compound  space group  case  functional  result  experimental value
tetragonal Lu$_{2}$GeTe  No. 122  -  r²SCAN+D3(BJ)  computed E$_{g}$^dir 0.645 eV  -
trigonal Ga$_{3}$AlSe$_{3}$S  No. 156  -  vdW-DF2  computed E$_{g}$^dir 1.172 eV  -
orthorhombic Al$_{5}$Sb$_{3}$Te$_{3}$  No. 25  -  r²SCAN  computed E$_{g}$^dir 1.257 eV  -
trigonal Be$_{4}$CdSe$_{5}$  No. 156  -  DD-PBE0  computed E$_{g}$^dir 1.894 eV  -
orthorhombic GaN  No. 42  -  DD-r²SCANH  computed E$_{g}$^dir 3.183 eV  GaN (P63mc): band gap = 3.4 eV (bulk)
AgAlGeO4  I-4  -2.4% biaxial strain in the (001) plane  HSE  computed E$_{g}$^dir 2.376 eV  -
KLi2LaCl6  R3  -  sX-LDA  computed E$_{g}$^dir 6.160 eV  -
orthorhombic SO$_{3}$  No. 63  -  HSE06+D3  computed E$_{g}$^dir 5.487 eV  -
monoclinic C$_{10}$H$_{8}$BrN$_{3}$O$_{2}$  No. 11  biaxial ε$_{∥}$ = +2%, (001) plane  evGW@r²SCAN  computed E$_{g}$^dir 5.843 eV  -
tetragonal LaTeF  No. 129  lattice fixed to that of SmTeF  HSE  computed E$_{g}$^dir 0.678 eV  -
Fr4ZnP2  R-3m  -  HSE  computed E$_{g}$^dir 1.244 eV; hole effective mass (harmonic mean over directions) 1.033 m₀  -
orthorhombic MgAl$_{2}$O$_{4}$  No. 63  biaxial ε$_{∥}$ = +1.2%, (001) plane  BLYP  computed E$_{g}$^dir 5.355 eV  -
tetragonal LaPO$_{4}$  No. 88  -  SCAN  computed E$_{g}$^dir 5.232 eV  LaPO4 (P21/c): band gap = 8.7 eV
orthorhombic PF$_{3}$  No. 40  biaxial ε$_{∥}$ = -0.75%, (100) plane  LC-ωPBE  computed E$_{g}$^dir 13.40 eV  -
rhombohedral In$_{3}$GaN$_{4}$  No. 166  pressurized to 2.5 GPa  DFT-LDA  computed E$_{g}$^dir 0.463 eV  -
C3F6  P-1  at 2 GPa  DD-r²SCANH  computed E$_{g}$^dir 9.748 eV  -